Calculated properties

Formula; Symmetry; Case; Method; Remark; Result
Ga-doped 3C-SiC (F-43m) with 3.7% of the C sites substituted (1.8×10²¹ cm⁻³); -; periodic neutral impurities, r2SCAN lattice of the undoped host, spin-orbit coupling neglected; TASK on r²SCAN geometries; not checked against measurements; "band velocity relative to the undoped band's (corrected for the array's band folding, valence band, at the level that one hole per dopant would reach) 0.79; spectral weight remaining in the unfolded VB where the Fermi level would lie for one hole per dopant 66 %; share of the band on Ga (valence band, at the level that one hole per dopant would reach) 2.3 %; share of the band on the replaced atom before doping (valence band, at the level that one hole per dopant would reach) 2.7 %"
gaseous GeH2(NH2); -; name: amidodihydridogermanium; ωB97X-D3(BJ); -; "Hirshfeld charge on Ge 0.21 e; charge from Hirshfeld population analysis on each terminal H bound to the central Ge -0.06 e; Hirshfeld charge of the amido ligand -0.09 e; Hirshfeld spin population ρ_spin(Ge) 0.69; unpaired spin population on each terminal H of the central Ge from Hirshfeld analysis 0.07; Hirshfeld spin on NH2 0.17"
Σ9 (114)[1-10] symmetric tilt grain boundary in CsCl-type IrAl; -; -; PBEsol + spin-orbit coupling + Landauer transport; the same calculation in r2SCAN missed its lab check on pure metals' clean boundaries; "RA product 8.10 fΩ m²; mean electron reflectivity 71.8 %; Landauer conductance per unit cross-sectional area 0.08854 ×10¹⁵ S/m²"
amorphous SiO₂ surface bearing 4.1 OH groups per nm²; -; "reaction O-H* + Zr(NMe2)4 → O-Zr(NMe2)3* + HNMe2 (with further changes of bonds; Zr(NMe2)4 = tetrakis(dimethylamido)zirconium), cell footprint 1.45 nm²"; optB88-vdW//r²SCAN+rVV10; "not checked against measurements; one patch of a glass that a learned potential made; other bonds change too; the slab has a lower form"; "adsorbed-product state energy with respect to the isolated reactants -3.52 eV; E(separated products) − E(separated reactants) -2.21 eV; gaseous product desorption energy 1.31 eV"
an O vacancy in amorphous In-Ga-Zn oxide (In:Ga:Zn = 1:1:4); -; 156-atom sample no. 1; r²SCAN + transition-state theory; "a learned potential made the glass; not checked against measurements"; "activation energy for defect diffusion (charge +2, 100–400 °C) 1.53 eV; log₁₀(D₀ / cm² s⁻¹) for charge state +2, 100–400 °C -1.7"
single Ga adatom on clean Si(100)-p(2×2) with buckled dimers; -; -; transition-state theory on rev-vdW-DF2 with r²SCAN+rVV10's prefactor; "the same calculation in r2SCAN+rVV10 missed its lab check on barriers; a lower route may have been missed"; "hop frequency per pathway in the second easiest direction at 25 °C 360000 s⁻¹; hop frequency per pathway in the second easiest direction at 100 °C 1e+07 s⁻¹; hop frequency per pathway in the second easiest direction at 250 °C 4.8e+08 s⁻¹; hop frequency per pathway in the second easiest direction at 400 °C 4e+09 s⁻¹"
C₆F₅ + CF₃ dissociation channel of the isolated C₇F₈ molecule; -; parent molecule: octafluorotoluene; B2GP-PLYP-D3(BJ)//ωB97X-D3(BJ); not checked against measurements; bond cleavage energy at 0 K 4.58 eV
Ti; P63/mmc; W on Ti's site; optB86b-vdW on r²SCAN geometries; not checked against measurements; solution energy of W relative to bulk W 0.69 eV